Ru–CH$_{3}$C(O)CHC(CH$_{2}$)O bond cleavage in adsorbed Ru(CH$_{3}$C(O)CHC(CH$_{2}$)O) on Ru(0001), with both fragments staying adsorbed / rev-vdW-DF2 / Ru-O bond length in the transition state (breaking bond): 2.33 angstrom / absolute value of the transition-state imaginary frequency, frozen slab: 52 cm-1 / net QTAIM charge on the adsorbate in the transition state: -0.76 e / ΔZPE‡ (forward): -0.01 eV